DFT results

rhombohedral Pd$_{3}$Cu$_{4}$ in R$\bar{3}$, silver at the copper position (AgCu) (next to 8 Cu), 1 out of 16 by r2SCAN => unit-cell edge length a 11.15 Å, unit-cell parameter c 5.159 Å, average distance from the dopant site to its 8 nearest neighbors 2.635 Å, volume change per atom 1.446 %
MgPbSSe in P2/m by PBEsol => unit-cell edge length a 6.911 Å, unit-cell edge length b 3.991 Å, unit-cell parameter c 7.044 Å, D$_{calc}$ 6.194 g/cm^3, nearest-neighbor distance averaged over all atoms 2.775 Å, ∠(a, c) of the conventional cell 109.1 deg
cubic Mg$_{2}$HfO$_{4}$ in Fd$\bar{3}$m by r2SCAN => unit-cell edge length a 8.582 Å
orthorhombic dicalcium cuprate in Immm, bismuth at the copper position (BiCu), doped with 20% bismuth by r2SCAN => unit-cell edge length a 3.300 Å, unit-cell edge length b 3.811 Å, unit-cell parameter c 12.45 Å, average distance from the dopant site to its 4 nearest neighbors 2.152 Å, volume change per atom 5.277 %